Computed values

hydroxylated monoclinic HfO<sub>2</sub>(001) with 7.6 μ-OH per nm², after adsorbing 0.9 HCl/nm², 1.05 nm² cell by r2SCAN+rVV10 (remark: from a provisional projection) → baseline mean ICOHP per surviving Hf–O back bond, prior to modification, surface Hf that goes on to bond 1 added Cl -5.05 eV, bond-averaged ICOHP for intact back bonds from surface Hf with 1 added Cl to neighboring O, after modification -4.55 eV
HCl-exposed hydroxylated wurtzite ZnO(0001) surface (initially 5.6 bridging OH per nm², 1.8 HCl per nm² adsorbed), 1.08 nm² cell by r2SCAN+rVV10 (remark: a rebuilt layer, which a real surface needn't reach; from a provisional projection; the polar slab has an unscreened field) → baseline mean ICOHP per surviving Zn–O back bond, prior to modification, surface Zn that goes on to bond 1 added Cl -1.95 eV, bond-averaged ICOHP for intact back bonds from surface Zn with 1 added Cl to neighboring O, after modification -1.89 eV
α-cristobalite SiO2(101) with 4.9 F per nm², after replacing 3.7 O per nm² by 2 F each, 1.63 nm² cell by r2SCAN+rVV10 (remark: from a provisional projection) → baseline mean ICOHP per surviving Si–O back bond, prior to modification, surface Si that goes on to bond 1 added F -9.07 eV, bond-averaged ICOHP for intact back bonds from surface Si with 1 added F to neighboring O, after modification -9.22 eV
rearranged form of bare β-Ga2O3(010), after replacing 5.1 O per nm² by S, 1.37 nm² cell by r2SCAN+rVV10 (remark: from a provisional projection) → baseline mean ICOHP per surviving Ga–O back bond, prior to modification, surface Ga that goes on to bond 2 added S -4.27 eV, bond-averaged ICOHP for intact back bonds from surface Ga with 2 added S to neighboring O, after modification -4.32 eV
bixbyite-type In<sub>2</sub>O<sub>3</sub>(111) prehydroxylated with 3.4 OH/nm² in bridge sites, after uptake of 2.3 HF/nm², 1.78 nm² cell by r2SCAN+rVV10 (remark: a rebuilt layer, which a real surface needn't reach; from a provisional projection) → baseline mean ICOHP per surviving In–O back bond, prior to modification, surface In that goes on to bond 1 added F -3.59 eV, bond-averaged ICOHP for intact back bonds from surface In with 1 added F to neighboring O, after modification -3.31 eV
initially bare amorphous InGaZnO4, after replacing 1.7 O per nm² by 2 Br each, 1.16 nm² cell by r2SCAN+rVV10 (remark: from a provisional projection; one patch of a glass that a learned potential made) → baseline mean ICOHP per surviving Ga–O back bond, prior to modification, surface Ga that goes on to bond 1 added Br -5.45 eV, bond-averaged ICOHP for intact back bonds from surface Ga with 1 added Br to neighboring O, after modification -5.74 eV
initially bare monoclinic ZrO<sub>2</sub> (-111) surface after exchanging 5.3 O nm⁻² for 2 F apiece, 1.33 nm² cell by r2SCAN+rVV10 (remark: from a provisional projection) → baseline mean ICOHP per surviving Zr–O back bond, prior to modification, surface Zr that goes on to bond 2 added F -4.10 eV, bond-averaged ICOHP for intact back bonds from surface Zr with 2 added F to neighboring O, after modification -4.12 eV
initially bare MgO(100), after replacing 0.7 O per nm² by 2 Cl each, 1.41 nm² cell by r2SCAN+rVV10 (remark: from a provisional projection) → baseline mean ICOHP per surviving Mg–O back bond, prior to modification, surface Mg that goes on to bond 1 added Cl -1.36 eV, bond-averaged ICOHP for intact back bonds from surface Mg with 1 added Cl to neighboring O, after modification -1.37 eV
initially clean bixbyite Y<sub>2</sub>O<sub>3</sub>(111) after adsorption of 6.2 HF/nm², 1.94 nm² cell by r2SCAN+rVV10 (remark: a rebuilt layer, which a real surface needn't reach; from a provisional projection) → baseline mean ICOHP per surviving Y–O back bond, prior to modification, surface Y that goes on to bond 1 added F -3.63 eV, bond-averaged ICOHP for intact back bonds from surface Y with 1 added F to neighboring O, after modification -3.29 eV
TiO<sub>2</sub>(101) (anatase, initially bare) after HF adsorption to a surface coverage of 2.6 per square nanometer, 1.16 nm² cell by r2SCAN+rVV10 (remark: from a provisional projection) → baseline mean ICOHP per surviving Ti–O back bond, prior to modification, surface Ti that goes on to bond 1 added F -4.78 eV, bond-averaged ICOHP for intact back bonds from surface Ti with 1 added F to neighboring O, after modification -3.89 eV
HCl/a-Al<sub>2</sub>O<sub>3</sub> (coverage 5.4 nm⁻², clean starting surface), 1.11 nm² cell by r2SCAN+rVV10 (remark: a rebuilt layer, which a real surface needn't reach; from a provisional projection; one patch of a glass that a learned potential made) → baseline mean ICOHP per surviving Al–O back bond, prior to modification, surface Al that goes on to bond 1 added Cl -5.84 eV, bond-averaged ICOHP for intact back bonds from surface Al with 1 added Cl to neighboring O, after modification -4.96 eV
a rearranged form of hydroxylated hexagonal La2O3(0001), with OH, after replacing 0.8 OH per nm² by F, 1.20 nm² cell by r2SCAN+rVV10 (remark: from a provisional projection) → baseline mean ICOHP per surviving La–O back bond, prior to modification, surface La that goes on to bond 1 added F -3.02 eV, bond-averaged ICOHP for intact back bonds from surface La with 1 added F to neighboring O, after modification -3.06 eV